crystal  space group  system  method  remark  result
half-Heusler TiPtGe  F-43m  Rh substituting for Ti, 1 in 8  AM05  doubtful: the moment doesn't fit the electron count, so bands are partly filled on this k-mesh  net spin magnetic moment per cell 0.567 μ_B; largest local magnetic moment (spin contribution) 0.221 μ_B
OsAlO4 (osmium aluminum oxide)  P2_1/c, monoclinic  -  MACE-MPA-0 (machine-learned potential)  -  E_form -1.9 eV/atom
Pb5SSe3Te  I4mm, tetragonal  -  r2SCAN meta-GGA  -  cell parameter a 4.394 Å; length of lattice vector c 31.46 Å
Ta-Ru-Co compound TaRuCo2  I4/mmm, tetragonal  -  MACE-MPA-0 (machine-learned potential)  -  volume per atom 13 Å³/atom
Ge  -  -  HSE06 hybrid DFT  -  calculated widest DOS gap near the Fermi level E_F 0.705 eV; calculated HOMO-LUMO gap 0.705 eV
In2Ga2PSb3  P3m1  -  PET-OMat-S (machine-learned potential)  -  Hill shear modulus 23.30 GPa; aggregate Young's modulus Y (VRH) 59.27 GPa; elastic tensor component C11 74.55 GPa; elastic tensor component C12 31.16 GPa; elastic tensor component C13 20.94 GPa; elastic tensor component C33 95.10 GPa
Ag2SiSe3(010) surface  P2_1/c, monoclinic  t_film = 6.9 Å  HISS+SOC  -  calculated E_gap 2.6 eV
1T-VS2  -  -  r²SCAN+D3(BJ)  -  mean density of states in a window of roughly ±0.4 eV centred on E_F 0.576 states/eV per atom; spin polarisation in the vicinity of the Fermi level 68.04 %; largest local magnetic moment (spin contribution) 1.123 μ_B